First-principles data

[RPBE//r2SCAN+rVV10] HfF4(100), reaction Hf* + 4 F* + Si(CH3)3(OCH3)(g) → Hf vacancy + HfF3(OCH3)(g) + SiF(CH3)3(g) at a top Hf atom (originally bonded to 6 F), lateral cell area of 1.52 nm² (remark: r2SCAN+rVV10 missed its lab check on which materials etch): overall reaction energy per atom removed = 0.61 eV
[DD-RSH-CAM] ordered In0.75Al0.25As (space group P-43m, #215), interstitial Cu, alloy with ordered site occupancies: distance from the Cu atom to its nearest neighbour, As (charge +1) = 2.57 Å
[r2SCAN on r2SCAN+rVV10 geometries] carbon-doped oxide (SiCOH) with two CH3 for every three Si (amorphous Si27C18O45H54 model), one Cl2 molecule, most stable site in a single supercell, center 2.41 Å from the nearest unperturbed host atom, shortest guest–host distance d(Cl–H) = 2.86 Å (remark: not checked against measurements; the glass is a bond-switching model; for the intact gas, which may also react with the glass): solution energy (from the free gas, negative if bound) = -0.06 eV
[r2SCAN+rVV10] perovskite SrTiO3 with 2 In substituting for Ti and 1 O vacancy per 8 formula units, most favorable arrangement found, P1 symmetry, no external stress (remark: not checked against measurements): mean bond length of Sr = 2.719 Å, shortest bond of Sr = 2.493 Å, effective coordination number of Sr = 10.0, largest displacement of Sr from its ideal site = 0.20 Å, mean bond length of In = 2.104 Å, shortest bond of In = 2.056 Å
[rev-vdW-DF2 on r2SCAN+rVV10 geometries] one NH3 molecule on free-standing monolayer h-BN with a ten-atom hole (two fused rings) whose 8 rim atoms each carry one H, the relaxed defect's two sides differ, and one is called the upper (remark: r2SCAN+rVV10 missed its lab check on the few such cases measured; a lower path may be missing; partly strain, at r2SCAN+rVV10's lattice constant): barrier to pass through the sheet from its physisorption well on the upper side = 0.254 eV
[harmonic transition-state theory on rev-vdW-DF2] fragmentation of adsorbed Al(C2H5)F into AlF and C2H5 adspecies on Al-terminated Al3Ti(110) (remark: this method missed its lab check on barriers): log10 of the forward rate constant in s⁻¹ (200 °C) = 7.6, log10 of the forward rate constant in s⁻¹ (300 °C) = 8.5, log10 of the forward rate constant in s⁻¹ (400 °C) = 9.2, log10 of the backward rate constant in s⁻¹ (300 °C, per site at unit coverages) = 12.8
[DFT (PBEsol)] bare ruthenium (0001) substrate, band of the scissor of CH2 bonded to C and S (one mode per cell) at the reacting site after the step EtSH → SEt* + H* (EtSH dissociates at a bond to H), lateral cell size 1.0 nm² (remark: such values missed their lab check in r2SCAN+rVV10; the product may have lower forms): harmonic wavenumber = 1375 cm-1
[HSE06 (partly with r2SCAN force constants) + T-matrix and Boltzmann transport] m-hafnium dioxide, B replacing Hf, charge state -1, off-site B (interstitial–vacancy-like), free-carrier scattering neglected, defect concentration 1×10²⁰ cm⁻³ (remark: the same calculation in r2SCAN missed its lab check on dopants that give free carriers; the defect's scattering is probably a little low; the host's anharmonic force constants fit less well than usual): mean phonon-defect scattering rate (1.5 THz) = 11 ns⁻¹, mean phonon-defect scattering rate (2 THz) = 35 ns⁻¹, mean phonon-defect scattering rate (3 THz) = 84 ns⁻¹, mean phonon-defect scattering rate (4 THz) = 94 ns⁻¹, mean phonon-defect scattering rate (6 THz) = 110 ns⁻¹, mean phonon-defect scattering rate (8 THz) = 120 ns⁻¹
[r2SCAN+rVV10] organosilicate glass (SiCOH) with one methyl group to three Si (modelled as Si30C10O55H30), one Cl2 molecule (remark: not checked against measurements; the glass is a bond-switching model; in some cells a lower path may be missing, or the top is approximate, as no saddle converged): barrier to permeation (highest point of the easiest path through the glass, relative to the free gas, median over 5 cells) = 0.45 eV, barrier to permeation with zero-point energy (highest point of the easiest path through the glass, relative to the free gas, median over 5 cells) = 0.48 eV, barrier to diffusion (highest point of the easiest path through the glass, relative to the lowest site, median over 5 cells) = 0.98 eV, barrier to diffusion with zero-point energy (highest point of the easiest path through the glass, relative to the lowest site, median over 5 cells) = 1.00 eV
[B3LYP-D4/C-PCM] first transition state in the aqueous cleavage of the Si-N bond of Si(OH)3-NHCH3 (a cluster model of SiCN) by acid hydrolysis with H3O⁺, 3 further explicit waters, etchant at 1 mol/L, associative path; at this point: Si-O forms: Si-N distance (bond to the leaving group) = 1.877 Å, magnitude of the imaginary frequency = 146 cm-1, Si-O distance (forming bond) = 2.305 Å, angle between the forming bond and the bond to the leaving group = 175 degrees
[LAK on r2SCAN geometries] amorphous gallium zinc oxide with an atomic Ga:Zn ratio of 2:1, O atom (bonded to 2 Ga and 1 Zn; 2.53 Å from the defect) at interstitial H (charge +1; as a hydroxyl; nearest metals Ga at 2.4 Å, Zn at 2.5 Å, Zn at 2.5 Å, Ga at 2.7 Å and Ga at 2.8 Å) (remark: such values missed their lab check; a learned potential made the glass): quadrupole coupling C_Q of ¹⁷O = 5.44 MHz
[PBE0-D3(BJ)//ωB97X-D3(BJ)] reactant complex of the gas-phase protolysis Si(CH3)3(N(CH3)2) + HCOOH → Si(CH3)2(N(CH3)2)(OCHO) + CH4, singlet state (remark: not checked against measurements): enthalpy at 298 K relative to the separated reactants = -52.5 kJ/mol
[r2SCAN+rVV10] amorphous SiO2 dried to 1.4 free OH per nm², with strained Si atoms exposed, HfCl4 adsorbed on a full inhibitor layer of butanethiol (bound by BuSH → C4H9S* + H*; 0.7 per nm²), lateral cell area: 1.45 nm² (remark: one patch of a glass that a learned potential made; the slab has a lower form): shortest distance from the molecule's Cl to an inhibitor's H = 2.38 Å, shortest distance from the molecule's Hf to the surface's O = 2.46 Å, height of the precursor's Hf above the undisturbed layer's top heavy atom = 0.3 Å, net Bader charge of the adsorbed molecule = -0.02 e
[r2SCAN+rVV10//rev-vdW-DF2] reaction Rh(cod)(Cp)* → Rh(Cp)* + cod* on Rh(111), cod: 1,5-cyclooctadiene (remark: this method puts whole depositions too far uphill; the slab's lower magnetic state isn't used): reaction energy (each species adsorbed separately) = -1.43 eV
[rev-vdW-DF2] surface step RhCl(PF3)2* + AlI2* → Rh(PF3)2* + AlClI2* on the Al/Rh-terminated (110) face of RhAl (remark: this method puts whole depositions too far uphill; a pose with a barely broken bond is lower): reaction energy (each species adsorbed separately) = -0.90 eV
[HSE06 on r2SCAN geometries] amorphous indium zinc oxide with an atomic In:Zn ratio of 2:1, Zn atom (neighbours O at 1.97, 1.97, 1.98, 2.17 and 2.27 Å; nearest metal Zn at 2.99 Å; 2.39 Å from the defect) at interstitial H (charge 0; as H on metal; nearest metals Zn at 1.7 Å, Zn at 2.4 Å, In at 2.8 Å, In at 3.1 Å and Zn at 3.2 Å) (remark: a learned potential made the glass; the structure isn't a minimum in HSE06; this form is never the stable one in HSE06): net s spin on the atom (in its PAW sphere) = -0.003 electrons, net p spin on the atom (in its PAW sphere) = -0.003 electrons, net d spin on the atom (in its PAW sphere) = 0.003 electrons